Relaxed structures from a DFT study of Pd on Ta's site in Ta2O5 (C2/c)

They can include metastable forms and reference structures, such as a clean host or a free molecule. Learned potentials proposed many of the starting structures, and made any amorphous part.

A periodic cell (O50PdTa19, charge -3, atomic moments summing to 2 μB), relaxed in r2SCAN with forces of up to 0.32 eV/Å left:
70
Lattice="6.4114 -7.3006 0.0282 -7.7548 -2.4335 5.341 -5.068 -7.3006 -5.3974" pbc="T T T"
Ta -0.682 -13.451 -4.137
O -5.509 -6.952 -4.08
Ta -3.635 -11.012 -3.938
Pd -3.573 -6.122 -3.877
O -1.798 -14.956 -3.371
O -1.78 -10.089 -3.403
O -4.295 -9.459 -2.852
O 2.043 -11.788 -2.819
O -7.165 -9.992 -2.583
O -0.783 -7.57 -2.556
O -0.741 -12.447 -2.541
O -3.267 -11.799 -2.048
O 3.141 -9.358 -1.985
O -3.269 -6.973 -1.839
Ta -1.456 -10.988 -1.472
Ta -7.855 -8.49 -1.467
Ta -1.489 -6.062 -1.456
O -6.094 -12.595 -1.401
Ta 2.078 -10.922 -1.277
O 0.299 -10.197 -1.337
Ta -4.297 -8.499 -1.282
O -6.081 -7.79 -1.35
O 0.325 -5.379 -1.318
Ta -4.377 -13.482 -1.214
Ta 2.094 -6.051 -1.236
O -8.833 -11.85 -0.763
O -2.434 -14.246 -0.687
O -2.46 -9.395 -0.688
O 3.945 -6.945 -0.681
O -2.465 -4.505 -0.69
O -5.03 -14.893 -0.346
O 1.458 -7.598 -0.162
O -4.964 -10 -0.144
O -4.969 -5.122 -0.148
O 1.434 -2.726 -0.131
O -7.848 -14.332 0.104
O -1.427 -11.878 0.14
O -7.815 -9.46 0.097
O -1.444 -2.17 0.115
O -1.417 -7.022 0.15
O -10.267 -10.203 0.554
O -3.956 -12.518 0.668
O -3.961 -7.65 0.704
O 2.415 -5.212 0.661
O -3.945 -2.761 0.707
Ta -8.567 -10.957 1.205
Ta -2.106 -8.534 1.216
Ta -8.529 -6.095 1.224
Ta -2.14 -3.656 1.243
O -6.745 -11.669 1.285
O -6.739 -6.795 1.316
O -0.357 -4.362 1.328
Ta -4.992 -10.975 1.42
O -0.334 -9.244 1.354
Ta -4.976 -6.083 1.423
Ta 1.437 -8.499 1.455
O -3.128 -10.069 1.99
O -9.407 -7.585 2.037
O -3.111 -5.218 1.978
O -5.65 -9.465 2.525
O 0.785 -6.983 2.48
O -5.606 -4.611 2.552
O -2.112 -7.573 2.799
O -8.503 -5.089 2.78
O -4.618 -2.084 3.35
O -4.625 -6.966 3.351
Ta -2.782 -10.916 3.928
Ta -2.756 -6.073 3.932
O -1.007 -10.217 4.003
Ta -5.655 -3.617 4.157

A periodic cell (O50PdTa19, charge -1), relaxed in r2SCAN with forces of up to 0.23 eV/Å left:
70
Lattice="6.4114 -7.3006 0.0282 -7.7548 -2.4335 5.341 -5.068 -7.3006 -5.3974" pbc="T T T"
Ta -0.646 -13.442 -4.13
O -5.331 -6.797 -4.066
Ta -3.625 -11.016 -3.952
Pd -3.516 -6.069 -3.835
O -1.757 -14.958 -3.398
O -1.798 -10.08 -3.379
O 2.112 -11.885 -2.838
O -4.304 -9.485 -2.84
O -0.756 -12.444 -2.561
O -7.174 -10.01 -2.587
O -0.784 -7.557 -2.549
O -3.292 -11.853 -2.008
O 3.122 -9.379 -1.995
O -3.29 -6.927 -1.997
Ta -1.472 -10.976 -1.468
Ta -7.854 -8.5 -1.473
O -6.094 -12.639 -1.379
O 0.312 -10.247 -1.361
O -6.077 -7.794 -1.383
Ta -1.436 -6.052 -1.423
Ta 2.091 -10.938 -1.27
Ta -4.304 -8.505 -1.291
O 0.343 -5.355 -1.34
Ta -4.359 -13.471 -1.202
Ta 2.126 -6.056 -1.231
O -2.43 -14.255 -0.695
O -8.879 -11.818 -0.72
O -2.461 -9.387 -0.702
O 3.97 -6.95 -0.667
O -2.459 -4.516 -0.703
O -4.983 -14.893 -0.171
O -4.978 -9.989 -0.157
O -4.979 -5.132 -0.159
O 1.451 -7.574 -0.147
O 1.437 -2.708 -0.113
O -7.851 -14.325 0.101
O -1.443 -11.888 0.147
O -7.835 -9.46 0.099
O -1.447 -7.027 0.131
O -1.445 -2.161 0.132
O -10.354 -10.081 0.609
O -3.958 -2.785 0.643
O -3.96 -12.507 0.678
O -3.955 -7.632 0.659
O 2.468 -5.215 0.687
Ta -8.569 -10.943 1.218
Ta -2.121 -8.547 1.243
Ta -8.522 -6.09 1.2
Ta -2.12 -3.67 1.243
O -6.769 -11.655 1.305
O -0.335 -9.225 1.332
O -6.751 -6.809 1.318
O -0.347 -4.385 1.32
Ta -4.999 -10.968 1.405
Ta 1.448 -8.516 1.442
Ta -4.981 -6.086 1.417
O -3.131 -10.08 1.983
O -9.515 -7.644 1.96
O -3.134 -5.207 1.985
O -5.628 -9.463 2.535
O 0.776 -7.041 2.543
O -5.638 -4.602 2.55
O -2.123 -7.556 2.801
O -8.529 -5.145 2.79
O -4.625 -6.955 3.347
O -4.615 -2.098 3.337
Ta -2.797 -10.945 3.923
Ta -2.787 -6.051 3.936
O -1.027 -10.221 3.994
Ta -5.673 -3.607 4.13

A periodic cell (O50PdTa19, charge +1, atomic moments summing to 1.7 μB), relaxed in r2SCAN with forces of up to 0.33 eV/Å left:
70
Lattice="6.4114 -7.3006 0.0282 -7.7548 -2.4335 5.341 -5.068 -7.3006 -5.3974" pbc="T T T"
Ta -0.666 -13.43 -4.121
Ta -3.625 -10.972 -3.987
O -5.353 -6.819 -4.023
Pd -3.533 -6.078 -3.801
O -1.774 -14.946 -3.368
O -1.793 -10.07 -3.376
O 2.103 -11.891 -2.852
O -4.302 -9.469 -2.848
O -0.77 -12.414 -2.564
O -7.194 -10.015 -2.561
O -0.774 -7.57 -2.55
O -3.289 -11.805 -2.036
O 3.139 -9.394 -1.99
O -3.293 -6.924 -1.988
Ta -1.405 -10.919 -1.451
Ta -7.861 -8.507 -1.497
Ta -1.408 -6.063 -1.417
Ta -4.267 -13.297 -1.3
O -6.072 -12.705 -1.336
O 0.355 -10.216 -1.341
Ta -4.311 -8.517 -1.284
O -6.105 -7.807 -1.347
O 0.353 -5.342 -1.336
Ta 2.13 -10.944 -1.247
Ta 2.128 -6.055 -1.238
O -2.565 -14.307 -0.678
O -8.887 -11.813 -0.711
O -2.464 -9.386 -0.711
O 3.965 -6.949 -0.653
O -2.447 -4.517 -0.69
O -4.992 -14.998 -0.195
O -4.985 -10.011 -0.169
O -4.968 -5.144 -0.178
O 1.445 -7.554 -0.137
O 1.446 -2.62 -0.114
O -7.83 -14.338 0.102
O -1.466 -11.918 0.109
O -7.954 -9.462 0.118
O -1.442 -7.032 0.138
O -1.444 -2.157 0.151
O -10.371 -10.036 0.636
O -3.956 -2.781 0.649
O -3.973 -12.53 0.663
O -3.953 -7.655 0.652
O 2.466 -5.18 0.682
Ta -8.479 -11.005 1.244
Ta -8.533 -6.09 1.214
Ta -2.116 -3.676 1.247
O -6.727 -11.689 1.323
O -0.331 -9.237 1.328
Ta -2.112 -8.544 1.252
O -6.762 -6.814 1.29
O -0.334 -4.372 1.334
Ta -4.956 -10.957 1.416
Ta 1.437 -8.517 1.427
Ta -4.979 -6.124 1.384
O -3.125 -10.088 1.983
O -9.529 -7.654 1.981
O -3.14 -5.206 1.985
O -5.629 -9.468 2.532
O -5.663 -4.61 2.483
O 0.769 -7.035 2.569
O -2.126 -7.559 2.806
O -8.527 -5.145 2.792
O -4.625 -6.945 3.343
O -4.637 -2.095 3.331
Ta -2.79 -10.942 3.943
Ta -2.807 -6.067 3.933
O -1.019 -10.224 3.988
Ta -5.667 -3.624 4.02

A periodic cell (O50PdTa19, charge +3), relaxed in r2SCAN with forces of up to 1.02 eV/Å left:
70
Lattice="6.4114 -7.3006 0.0282 -7.7548 -2.4335 5.341 -5.068 -7.3006 -5.3974" pbc="T T T"
O 1.214 -13.868 -4.539
Ta -0.969 -13.253 -4.163
Ta -3.667 -10.814 -3.965
Pd -3.444 -6.18 -3.698
O -1.76 -14.907 -3.366
O -1.772 -10.064 -3.355
O -4.289 -9.346 -2.877
O 2.135 -11.998 -2.781
O -7.183 -9.983 -2.553
O -0.737 -12.433 -2.541
O -0.736 -7.573 -2.505
O -3.275 -11.749 -2.078
O 3.14 -9.416 -2.013
O -3.198 -6.957 -1.878
Ta -7.829 -8.49 -1.48
Ta -4.178 -13.205 -1.354
Ta -1.358 -10.861 -1.432
O -6.058 -7.768 -1.37
O -6.029 -12.758 -1.3
O 0.398 -10.222 -1.31
Ta -1.353 -6.077 -1.335
Ta 2.132 -6.089 -1.323
O 0.389 -5.318 -1.319
Ta 2.171 -10.968 -1.218
Ta -4.305 -8.524 -1.193
O -2.623 -14.334 -0.665
O -8.872 -11.772 -0.725
O -2.425 -9.385 -0.681
O 3.962 -6.94 -0.675
O -2.409 -4.513 -0.659
O -4.941 -10.08 -0.203
O -4.934 -5.164 -0.167
O 1.452 -2.633 -0.17
O 1.468 -7.544 -0.138
O -5.761 -15.444 0.025
O -7.955 -14.232 0.13
O -1.524 -11.945 0.078
O -7.883 -9.431 0.128
O -1.399 -7.036 0.227
O -1.416 -2.136 0.156
O -4.038 -12.655 0.658
O -10.331 -10.051 0.66
O -3.94 -7.673 0.679
O 2.423 -5.177 0.731
O -3.931 -2.774 0.658
Ta -8.519 -6.117 1.212
O -6.733 -11.701 1.313
Ta -8.477 -10.956 1.252
O -0.308 -9.268 1.346
Ta -2.084 -8.556 1.3
O -6.746 -6.827 1.278
Ta -2.1 -3.654 1.254
Ta -4.96 -11.021 1.413
Ta 1.441 -8.518 1.422
Ta -4.975 -6.128 1.419
O -0.315 -4.34 1.38
O -3.143 -10.112 1.968
O -9.486 -7.695 2.035
O -3.111 -5.2 2.005
O -5.66 -9.483 2.464
O -5.63 -4.598 2.474
O 0.774 -7.059 2.604
O -8.545 -5.162 2.774
O -2.128 -7.59 2.868
O -4.621 -6.952 3.34
O -4.609 -2.072 3.339
Ta -2.781 -10.946 3.926
O -1.009 -10.262 3.925
Ta -2.772 -6.024 3.917
Ta -5.628 -3.608 4.02

A periodic cell (O50PdTa19, charge +3, atomic moments summing to 3.5 μB), relaxed in r2SCAN with forces of up to 0.20 eV/Å left:
70
Lattice="6.4114 -7.3006 0.0282 -7.7548 -2.4335 5.341 -5.068 -7.3006 -5.3974" pbc="T T T"
Ta -0.688 -13.422 -4.123
Ta -3.631 -10.953 -3.985
O -5.335 -6.831 -4.009
Pd -3.545 -6.066 -3.803
O -1.783 -14.934 -3.359
O -1.792 -10.076 -3.365
O 2.09 -11.887 -2.85
O -4.304 -9.476 -2.841
O -0.761 -12.407 -2.573
O -7.193 -10.014 -2.569
O -0.784 -7.571 -2.542
O -3.268 -11.812 -2.055
O 3.147 -9.392 -1.998
O -3.299 -6.921 -2.022
Ta -7.862 -8.523 -1.5
Ta -1.399 -10.891 -1.444
O -6.114 -7.8 -1.352
Ta -1.399 -6.061 -1.414
Ta -4.252 -13.276 -1.316
O -6.064 -12.684 -1.34
O 0.359 -10.211 -1.335
Ta -4.334 -8.525 -1.268
O 0.353 -5.323 -1.34
Ta 2.137 -10.944 -1.244
Ta 2.118 -6.049 -1.236
O -2.569 -14.308 -0.673
O -8.89 -11.834 -0.705
O -2.469 -9.389 -0.706
O -2.45 -4.521 -0.692
O 3.95 -6.966 -0.642
O -4.993 -10.012 -0.166
O -4.968 -5.144 -0.187
O -4.998 -14.944 -0.129
O 1.435 -7.529 -0.118
O 1.447 -2.607 -0.11
O -7.795 -14.378 0.08
O -1.477 -11.933 0.096
O -7.984 -9.471 0.122
O -1.435 -7.037 0.138
O -1.441 -2.168 0.144
O -10.374 -10.031 0.638
O -3.947 -7.654 0.637
O -3.952 -2.769 0.645
O -3.981 -12.538 0.653
O 2.498 -5.169 0.678
Ta -2.104 -8.538 1.242
Ta -8.508 -6.102 1.204
Ta -2.104 -3.686 1.243
O -6.73 -11.7 1.33
Ta -8.476 -11.01 1.254
O -0.337 -9.261 1.326
O -6.751 -6.833 1.289
O -0.326 -4.383 1.335
Ta -4.964 -10.962 1.429
Ta 1.417 -8.53 1.431
Ta -4.972 -6.125 1.375
O -3.14 -10.076 1.99
O -9.546 -7.646 1.98
O -3.139 -5.209 1.991
O -5.645 -9.479 2.538
O -5.672 -4.623 2.479
O 0.753 -7.058 2.586
O -2.117 -7.554 2.802
O -8.516 -5.127 2.774
O -4.612 -6.958 3.335
O -4.642 -2.098 3.334
Ta -2.778 -10.947 3.937
Ta -2.78 -6.057 3.912
O -1.017 -10.197 4.008
Ta -5.669 -3.633 4.009

A periodic cell (O50PdTa19, charge -2, atomic moments summing to 1 μB), relaxed in r2SCAN with forces of up to 0.20 eV/Å left:
70
Lattice="6.4114 -7.3006 0.0282 -7.7548 -2.4335 5.341 -5.068 -7.3006 -5.3974" pbc="T T T"
Ta -0.683 -13.458 -4.133
O -5.492 -6.943 -4.073
Ta -3.641 -11.02 -3.944
Pd -3.531 -6.118 -3.852
O -1.806 -14.961 -3.375
O -1.798 -10.084 -3.395
O 2.104 -11.874 -2.839
O -4.311 -9.476 -2.845
O -7.173 -9.998 -2.587
O -0.776 -7.567 -2.551
O -0.754 -12.448 -2.546
O -3.288 -11.837 -2.024
O 3.136 -9.374 -1.999
O -3.278 -6.943 -1.982
Ta -1.462 -10.984 -1.477
Ta -7.857 -8.496 -1.466
Ta -1.446 -6.042 -1.452
O -6.089 -12.643 -1.368
O 0.316 -10.228 -1.375
O -6.081 -7.796 -1.361
Ta 2.09 -10.938 -1.293
Ta -4.299 -8.496 -1.297
O 0.341 -5.357 -1.316
Ta -4.359 -13.488 -1.188
Ta 2.11 -6.054 -1.235
O -2.427 -14.245 -0.681
O -8.861 -11.835 -0.733
O -2.465 -9.383 -0.708
O 3.942 -6.947 -0.68
O -2.462 -4.512 -0.697
O -4.98 -14.907 -0.193
O -4.969 -9.989 -0.158
O -4.967 -5.122 -0.162
O 1.446 -7.584 -0.149
O 1.428 -2.713 -0.119
O -7.856 -14.338 0.102
O -1.422 -11.86 0.141
O -7.828 -9.464 0.099
O -1.443 -7.022 0.127
O -1.451 -2.166 0.116
O -10.313 -10.133 0.589
O -3.948 -12.508 0.677
O -3.956 -7.63 0.664
O 2.417 -5.213 0.668
O -3.958 -2.777 0.665
Ta -8.567 -10.954 1.215
Ta -2.116 -8.534 1.22
Ta -8.507 -6.076 1.223
Ta -2.137 -3.656 1.239
O -6.755 -11.662 1.294
O -0.342 -9.236 1.337
O -6.727 -6.788 1.312
O -0.362 -4.374 1.327
Ta -4.993 -10.963 1.407
Ta 1.437 -8.516 1.447
Ta -4.968 -6.073 1.416
O -3.138 -10.062 1.984
O -9.375 -7.577 2.037
O -3.12 -5.207 1.986
O -5.648 -9.466 2.526
O 0.763 -7.035 2.542
O -5.62 -4.599 2.553
O -2.119 -7.56 2.794
O -8.492 -5.079 2.784
O -4.624 -6.961 3.345
O -4.619 -2.095 3.348
Ta -2.785 -10.92 3.926
Ta -2.776 -6.067 3.939
O -1.014 -10.201 4.007
Ta -5.67 -3.613 4.148

A periodic cell (O50PdTa19, atomic moments summing to 0.8 μB), relaxed in r2SCAN with forces of up to 0.24 eV/Å left:
70
Lattice="6.4114 -7.3006 0.0282 -7.7548 -2.4335 5.341 -5.068 -7.3006 -5.3974" pbc="T T T"
Ta -0.662 -13.447 -4.115
O -5.346 -6.814 -4.054
Ta -3.619 -10.979 -3.993
Pd -3.525 -6.079 -3.823
O -1.771 -14.955 -3.382
O -1.797 -10.083 -3.38
O 2.102 -11.881 -2.84
O -4.304 -9.482 -2.846
O -0.771 -12.43 -2.555
O -7.181 -10.018 -2.575
O -0.784 -7.561 -2.546
O -3.292 -11.822 -2.022
O 3.128 -9.383 -1.994
O -3.289 -6.925 -2.015
Ta -1.417 -10.927 -1.467
Ta -7.845 -8.519 -1.478
O -6.085 -7.791 -1.378
Ta -1.421 -6.058 -1.426
Ta -4.269 -13.321 -1.287
O -6.07 -12.701 -1.336
Ta 2.119 -10.944 -1.263
O 0.341 -10.22 -1.343
Ta -4.306 -8.508 -1.294
O 0.346 -5.348 -1.339
Ta 2.126 -6.056 -1.228
O -2.52 -14.292 -0.679
O -8.878 -11.826 -0.718
O -2.461 -9.381 -0.714
O 3.963 -6.95 -0.657
O -2.453 -4.516 -0.699
O -4.994 -14.968 -0.169
O -4.976 -10 -0.166
O -4.972 -5.132 -0.164
O 1.425 -2.707 -0.152
O 1.443 -7.56 -0.129
O -7.831 -14.343 0.109
O -1.467 -11.903 0.114
O -7.842 -9.459 0.103
O -1.452 -7.029 0.131
O -1.446 -2.161 0.137
O -10.366 -10.099 0.612
O -3.982 -12.531 0.671
O -3.958 -7.636 0.655
O 2.47 -5.202 0.69
O -3.955 -2.784 0.651
Ta -8.563 -10.942 1.215
Ta -2.123 -8.544 1.246
Ta -8.523 -6.081 1.211
Ta -2.109 -3.678 1.244
O -6.771 -11.654 1.311
O -0.337 -9.227 1.333
O -6.754 -6.801 1.304
O -0.338 -4.383 1.338
Ta -4.999 -10.961 1.409
Ta 1.446 -8.534 1.434
Ta -4.979 -6.088 1.41
O -3.138 -10.082 1.979
O -9.517 -7.645 1.961
O -3.125 -5.21 1.99
O -5.634 -9.465 2.54
O -5.635 -4.599 2.538
O 0.772 -7.046 2.576
O -2.121 -7.56 2.806
O -8.528 -5.139 2.791
O -4.625 -2.089 3.342
O -4.619 -6.955 3.351
Ta -2.799 -10.941 3.932
Ta -2.804 -6.07 3.943
O -1.029 -10.217 3.99
Ta -5.674 -3.601 4.109

A periodic cell (O50PdTa19, charge +2, atomic moments summing to 2.6 μB), relaxed in r2SCAN with forces of up to 0.26 eV/Å left:
70
Lattice="6.4114 -7.3006 0.0282 -7.7548 -2.4335 5.341 -5.068 -7.3006 -5.3974" pbc="T T T"
Ta -0.688 -13.422 -4.12
Ta -3.626 -10.962 -3.995
O -5.343 -6.832 -4.016
Pd -3.551 -6.065 -3.798
O -1.777 -14.944 -3.363
O -1.788 -10.077 -3.369
O -4.301 -9.469 -2.852
O 2.09 -11.888 -2.84
O -0.771 -12.413 -2.568
O -7.193 -10.02 -2.56
O -0.782 -7.574 -2.546
O -3.283 -11.8 -2.052
O 3.143 -9.392 -1.989
O -3.301 -6.92 -2.018
Ta -7.86 -8.515 -1.503
Ta -1.401 -10.901 -1.448
Ta -1.4 -6.064 -1.417
Ta -4.253 -13.272 -1.321
O -6.069 -12.695 -1.345
O 0.357 -10.217 -1.327
Ta -4.318 -8.533 -1.278
O -6.107 -7.81 -1.35
O 0.355 -5.337 -1.339
Ta 2.138 -10.941 -1.234
Ta 2.132 -6.051 -1.239
O -2.565 -14.302 -0.68
O -8.889 -11.827 -0.709
O -2.464 -9.382 -0.716
O 3.963 -6.952 -0.65
O -2.447 -4.521 -0.69
O -4.981 -10.025 -0.174
O -4.966 -5.149 -0.182
O -4.999 -14.935 -0.119
O 1.442 -7.544 -0.13
O 1.448 -2.612 -0.117
O -7.796 -14.362 0.096
O -1.493 -11.922 0.104
O -7.984 -9.465 0.119
O -1.443 -7.036 0.137
O -1.438 -2.161 0.151
O -10.376 -10.031 0.637
O -3.951 -7.659 0.642
O -3.992 -12.551 0.656
O 2.485 -5.174 0.679
O -3.952 -2.781 0.651
Ta -8.477 -11.01 1.248
Ta -8.521 -6.097 1.217
Ta -2.106 -3.681 1.246
O -6.728 -11.689 1.329
O -0.333 -9.25 1.324
Ta -2.107 -8.545 1.25
O -6.759 -6.824 1.287
O -0.327 -4.38 1.331
Ta -4.959 -10.947 1.433
Ta 1.429 -8.525 1.421
Ta -4.973 -6.134 1.38
O -3.13 -10.089 1.979
O -9.546 -7.648 1.983
O -3.138 -5.211 1.988
O -5.639 -9.465 2.527
O -5.669 -4.615 2.47
O 0.759 -7.052 2.582
O -2.12 -7.563 2.807
O -8.52 -5.136 2.788
O -4.62 -6.946 3.339
O -4.641 -2.096 3.334
Ta -2.784 -10.941 3.946
Ta -2.793 -6.066 3.919
O -1.013 -10.202 4.002
Ta -5.663 -3.633 4.004

A periodic cell (O50PdTa19, charge -4, atomic moments summing to 1 μB), relaxed in r2SCAN with forces of up to 0.36 eV/Å left:
70
Lattice="6.4114 -7.3006 0.0282 -7.7548 -2.4335 5.341 -5.068 -7.3006 -5.3974" pbc="T T T"
Ta -0.711 -13.478 -4.147
O -5.654 -7.129 -4.119
Ta -3.651 -11.037 -3.92
Pd -3.558 -6.195 -3.8
O -1.783 -10.11 -3.422
O -1.854 -14.96 -3.341
O 2.096 -11.797 -2.823
O -4.308 -9.484 -2.845
O -7.168 -9.989 -2.589
O -0.804 -7.614 -2.551
O -0.717 -12.469 -2.532
O -3.257 -11.817 -2.054
O 3.153 -9.358 -1.98
O -3.31 -7.007 -1.802
Ta -1.433 -10.992 -1.505
Ta -7.876 -8.495 -1.47
Ta -1.569 -6.082 -1.547
O -6.093 -12.625 -1.365
O 0.312 -10.185 -1.383
Ta 2.086 -10.934 -1.281
Ta -4.335 -8.546 -1.262
O -6.101 -7.805 -1.341
O 0.29 -5.423 -1.265
Ta -4.377 -13.521 -1.164
Ta 2.045 -6.048 -1.227
O -8.829 -11.871 -0.763
O -2.421 -14.233 -0.676
O -2.472 -9.413 -0.696
O 3.906 -6.947 -0.692
O -2.473 -4.517 -0.687
O -4.999 -14.921 -0.275
O -4.982 -10.028 -0.135
O 1.445 -7.614 -0.146
O -4.959 -5.115 -0.149
O 1.422 -2.743 -0.123
O -7.84 -14.36 0.104
O -1.357 -11.822 0.132
O -7.823 -9.474 0.097
O -1.426 -7.028 0.135
O -1.447 -2.2 0.089
O -10.266 -10.226 0.57
O -3.933 -12.507 0.677
O -3.977 -7.664 0.703
O 2.387 -5.229 0.661
O -3.952 -2.763 0.718
Ta -8.56 -10.977 1.188
Ta -2.095 -8.504 1.173
Ta -8.491 -6.02 1.212
Ta -2.144 -3.653 1.229
O -6.735 -11.685 1.293
O -6.702 -6.766 1.278
O -0.37 -4.378 1.35
O -0.348 -9.273 1.354
Ta -4.96 -6.076 1.432
Ta -4.987 -10.972 1.461
Ta 1.414 -8.513 1.468
O -3.149 -10.046 1.998
O -3.097 -5.222 1.985
O -9.171 -7.507 2.105
O -5.692 -9.472 2.526
O 0.746 -7.016 2.52
O -5.599 -4.609 2.563
O -2.118 -7.584 2.795
O -8.468 -5.004 2.767
O -4.641 -6.975 3.357
O -4.624 -2.1 3.368
Ta -2.767 -10.876 3.936
Ta -2.75 -6.103 3.932
O -0.993 -10.189 4.025
Ta -5.659 -3.636 4.186

A periodic cell (O50PdTa19, charge -5), relaxed in r2SCAN with forces of up to 0.20 eV/Å left:
70
Lattice="6.4114 -7.3006 0.0282 -7.7548 -2.4335 5.341 -5.068 -7.3006 -5.3974" pbc="T T T"
Ta -0.698 -13.476 -4.151
O -5.616 -7.09 -4.101
Ta -3.659 -11.044 -3.905
Pd -3.51 -6.15 -3.717
O -1.784 -10.116 -3.432
O -1.843 -14.959 -3.347
O 2.087 -11.704 -2.88
O -4.314 -9.497 -2.838
O -7.165 -9.986 -2.599
O -0.812 -7.626 -2.557
O -0.712 -12.465 -2.537
O -3.251 -11.817 -2.056
O 3.16 -9.351 -1.956
O -3.328 -7.051 -1.747
Ta -1.605 -6.096 -1.603
Ta -1.428 -10.983 -1.513
Ta -7.879 -8.495 -1.482
O -6.09 -12.607 -1.362
O 0.313 -10.181 -1.373
Ta 2.089 -10.944 -1.277
O -6.115 -7.81 -1.33
O 0.282 -5.433 -1.282
Ta -4.351 -8.575 -1.236
Ta 2.032 -6.041 -1.219
Ta -4.383 -13.53 -1.149
O -8.831 -11.872 -0.787
O -2.43 -14.233 -0.679
O -2.479 -9.44 -0.687
O 3.919 -6.941 -0.687
O -2.46 -4.51 -0.702
O -5.036 -14.938 -0.308
O -4.942 -5.126 -0.16
O -4.998 -10.05 -0.113
O 1.447 -7.616 -0.145
O 1.428 -2.749 -0.116
O -7.842 -14.352 0.105
O -1.338 -11.826 0.121
O -7.836 -9.48 0.085
O -1.432 -7.035 0.115
O -1.438 -2.188 0.089
O -10.289 -10.21 0.595
O -3.93 -12.515 0.679
O -3.988 -7.677 0.732
O 2.385 -5.232 0.663
O -3.951 -2.754 0.725
Ta -8.574 -10.984 1.167
Ta -2.097 -8.49 1.156
Ta -8.477 -6.01 1.197
Ta -2.146 -3.646 1.21
O -6.748 -11.681 1.303
O -6.694 -6.768 1.264
O -0.375 -4.382 1.344
O -0.35 -9.275 1.352
Ta -4.959 -6.07 1.444
Ta -4.994 -10.991 1.488
Ta 1.406 -8.51 1.473
O -3.141 -10.047 1.996
O -3.091 -5.219 1.98
O -9.135 -7.513 2.072
O -5.689 -9.476 2.538
O 0.751 -7.01 2.515
O -5.605 -4.611 2.565
O -2.114 -7.58 2.793
O -8.467 -5.012 2.763
O -4.642 -6.974 3.365
O -4.628 -2.101 3.363
Ta -2.764 -10.869 3.92
Ta -2.737 -6.105 3.926
O -0.991 -10.196 4.031
Ta -5.649 -3.639 4.209

A periodic cell (O50PdTa19, charge -4, atomic moments summing to 1 μB), relaxed in r2SCAN with forces of up to 0.19 eV/Å left:
70
Lattice="6.4114 -7.3006 0.0282 -7.7548 -2.4335 5.341 -5.068 -7.3006 -5.3974" pbc="T T T"
Ta -0.702 -13.49 -4.151
O -5.635 -7.133 -4.077
Ta -3.644 -11.048 -3.942
Pd -3.59 -6.192 -3.89
O -1.844 -14.987 -3.356
O -1.777 -10.126 -3.424
O 2.079 -11.793 -2.858
O -4.296 -9.503 -2.851
O -7.165 -10.014 -2.593
O -0.787 -7.617 -2.561
O -0.722 -12.491 -2.536
O -3.254 -11.835 -2.06
O 3.152 -9.381 -1.994
O -3.277 -7.009 -1.842
Ta -1.437 -11.02 -1.498
Ta -7.854 -8.514 -1.484
Ta -1.506 -6.097 -1.502
O -6.089 -12.623 -1.396
O 0.312 -10.221 -1.372
Ta 2.091 -10.964 -1.302
Ta -4.299 -8.531 -1.288
O -6.085 -7.822 -1.341
O 0.321 -5.422 -1.292
Ta -4.374 -13.527 -1.204
Ta 2.086 -6.076 -1.241
O -8.832 -11.893 -0.78
O -2.429 -14.267 -0.688
O -2.458 -9.425 -0.704
O 3.929 -6.972 -0.701
O -2.465 -4.538 -0.697
O -5.027 -14.936 -0.348
O 1.452 -7.637 -0.171
O -4.957 -5.149 -0.164
O -4.959 -10.031 -0.147
O 1.431 -2.765 -0.135
O -7.825 -14.38 0.093
O -1.387 -11.868 0.131
O -7.825 -9.492 0.08
O -1.409 -7.053 0.138
O -1.441 -2.219 0.089
O -10.267 -10.242 0.548
O -3.944 -12.543 0.663
O -3.961 -7.68 0.692
O 2.401 -5.249 0.652
O -3.945 -2.787 0.707
Ta -8.572 -10.991 1.184
Ta -2.096 -8.552 1.186
Ta -8.512 -6.092 1.207
Ta -2.144 -3.678 1.225
O -6.74 -11.692 1.269
O -6.715 -6.807 1.285
O -0.366 -4.395 1.333
Ta -4.989 -11.001 1.424
O -0.339 -9.29 1.352
Ta 1.429 -8.528 1.447
Ta -4.965 -6.103 1.418
O -3.132 -10.079 1.982
O -3.099 -5.246 1.971
O -9.261 -7.567 2.085
O -5.663 -9.493 2.515
O 0.762 -7.019 2.48
O -5.601 -4.638 2.546
O -2.111 -7.604 2.786
O -8.482 -5.068 2.76
O -4.625 -6.997 3.345
O -4.625 -2.122 3.351
Ta -2.771 -10.931 3.918
Ta -2.741 -6.116 3.924
O -0.998 -10.235 4.006
Ta -5.647 -3.646 4.16
